1. La₂NiAu₃Sn₄ in #115: DFT (r2SCAN) calculated bandgap energy 0.00 eV
2. Li2Ba2NpS5 in C2/m: hybrid DFT (HSE06) calculated bandgap energy 2.66 eV